First-principles data

Q: What does r²SCAN with HSE06 band edges give for a Cl substitutional on O (Cl_O) in orthorhombic W3Y2O12 (Wyckoff 8d, x = 0.16, y = 0.14, z = 0.21)?
A: The zero-phonon line (ZPL) for hole capture at q = 0 is 4.16 eV, the reorganisation energy λ for hole capture by a centre of charge 0 is 1.49 eV, the mean energy of the phonons coupled to hole capture by a centre of charge 0 is 59 meV, the classical barrier for nonradiative hole capture in charge state 0 is 1.20 eV, the emission peak energy for radiative hole capture in charge state 0 is 2.67 eV and the emission FWHM at 300 K for hole capture in charge state 0 is 0.77 eV.